A (100)-oriented surface of perovskite-type BRh3Tm (TmRh termination above Rh2B and, on the other side, Rh2B termination above TmRh) was studied in r²SCAN, where its mean surface energy equals 2.25 J/m² and its mean tensile surface stress averaged over directions equals 1.6 N/m.
Within HSE06, the (100) surface of CdZn7Se8 (F-43m) (ending in half a plane of Zn over 4 Se, from the bulk band edges) is found to have an electron affinity of 3.70 eV.
Within r2SCAN with HSE06 band edges, O vacancy in SrZr6O2F22 (P63mc) (site 2b at 1/3 2/3 0.35) (remark: further charges may be stable; The perfect crystal gains by a distortion that a defect or a carrier set off in another calculation, so it is probably unstable at 0 K, and these numbers are for the undistorted form) is found to have an emission width at 300 K (hole capture at charge 0) of 0.77 eV.
Within r²SCAN, a (100)-oriented surface of high-temperature BaO3Si (SiO termination above Ba2O4) is found to have a surface energy of 1.03 J/m2.
Within r2SCAN with HSE06 band edges, interstitial Se in ZnBe2Se3 (Cc) (remark: further charges may be stable) is found to have a transition level above valence band (+2/+1) of 0.39 eV, a transition level below conduction band (+2/+1) of 3.14 eV, a transition level above valence band (+1/0) of 0.48 eV, a transition level below conduction band (+1/0) of 3.06 eV, a transition level above valence band (0/-2) of 2.73 eV and a transition level below conduction band (0/-2) of 0.81 eV.
A (130)-oriented surface of HfN3Zr5 (Cmmm, #65) (a half layer of N termination above HfZr2) was studied in r²SCAN, where its tensile surface stress averaged over directions equals 1.8 N/m.
Within r2SCAN+rVV10 with HSE06 band edges, a tin monovacancy (VSn) in alpha-SeSn (at the chemical potential limit most favorable to the defect) is found to have a formation energy with Fermi level at valence band top (charge +2) of 1.70 eV, a formation energy with Fermi level at valence band top (charge 0) of 1.56 eV, a formation energy with Fermi level at valence band top (charge -1) of 1.57 eV and a formation energy with Fermi level at valence band top (charge -2) of 1.59 eV.
Nitrogen on the oxygen site (NO) in BaO6Sb2 (P-31m, #162) was studied in HSE06, where its transition level above valence band (+1/0) equals 1.40 eV, its transition level below conduction band (+1/0) equals 3.43 eV, its transition level above valence band (0/-1) equals 3.00 eV and its transition level below conduction band (0/-1) equals 1.83 eV.
In2Se3Zr (P2_1/m, #11) was studied in r2SCAN+rVV10, where its computed layer band gap equals 0.97 eV.
The (10-2) surface of beta-V2O5 (P21/m) (ending in half a plane of O over O (out of VO), O, V, V (out of VO), half a plane of O and O, from the bulk band edges) was studied in HSE06, where its ionization potential equals 9.88 eV.
Within r2SCAN+rVV10 with HSE06 band edges, a sulfur antisite on the tellurium site (STe) in Ga2S2Te (I4_1md, #109) is found to have a transition level above valence band (+1/0) of 0.12 eV and a transition level below conduction band (+1/0) of 2.90 eV.
Interstitial nitrogen (N_i) in BeLiN (P2_1/c, #14) was studied in r2SCAN with HSE06 band edges, where its unpaired electrons (charge +2) equals 1, its unpaired electrons (charge +1) equals 2, its unpaired electrons (charge 0) equals 1, its unpaired electrons (charge -1) equals 0.00 and its unpaired electrons (charge -3) equals 0.00.